DFT results

At the GGA-PBE level, Ba2ZrTiSe6 (space group #25) (remark: doubtful: the k-mesh, or the interpolation on it, may be too coarse) shows an electronic DOS in a window of about ±0.2 eV centered on the Fermi energy of 0.108 states/eV per atom. According to PW91, Au4In7Sn (space group #215) has an electronic DOS in a window of about ±0.4 eV centered on the Fermi energy of 0.364 states/eV per atom. At the GGA-PBEsol level, Fe2CoNi (space group #99) (uniaxial strain ε = +3% along [110]) shows a magnetization M of 1.93 μB/atom. According to LDA, a two-dimensional crystal of molybdenum ditelluride (MoTe2) has an average in-plane Young's modulus of the sheet of 90.99 N/m. According to GGA-PBE, Sb2S2Te (space group #139) (under 3 GPa) has a volume change of -5.381 %. According to GGA-PBE, CrVO3 (space group #148) has a crystallographic density Dx of 5.053 g/cc, an average nearest-neighbor distance ⟨dNN⟩ of 1.978 angstrom, a unit cell dimension a of 4.997 angstrom, a c of 13.76 angstrom and a mean V-site bond distance (CN = 3) of 1.987 angstrom. According to LDA, AlVO3 (space group #161) has an electronic DOS in a window of about ±0.2 eV centered on the Fermi energy of 0.693 states/eV per atom and a spin polarization near the Fermi level of 100 %. At the GGA-PBEsol level, Ga4NPAs2 (space group #160) shows a volume per atom of 19.1 Å3/atom. At the PBE+D3(BJ) level, InPS2Te2 (space group #5) (biaxially strained by -3% in the (001) plane) shows a volume per atom of 28.3 Å3/atom. At the GGA-PBEsol level, BaNi2GeAs (space group #12) (uniaxial strain ε = +2% along [010]) shows a unit cell dimension a of 11.89 angstrom, a unit-cell edge length b of 4.231 angstrom, a c of 8.482 angstrom, a crystallographic density Dx of 6.775 g/cc, an average nearest-neighbor distance ⟨dNN⟩ of 2.504 angstrom and a smallest first-neighbour distance of barium of 3.243 angstrom. According to AM05, a two-dimensional crystal of SrZrTe6 (under an in-plane biaxial strain of -0.75%) has an electronic DOS in a window of about ±0.2 eV centered on the Fermi energy of 0.367 states/eV per atom. According to r²SCAN, a two-dimensional crystal of ordered Ge0.5Sn0.5Se2 (lattice parameters set to ZrSnSe4 values) has an E_vac − E_VBM of 6.14 eV.